First-principles data

r²SCAN predicts that VMoPt<sub>6</sub> intermetallic in #12 has a (ρλ)_max (worst transport axis) of 20.7 ×10⁻¹⁶ Ω m².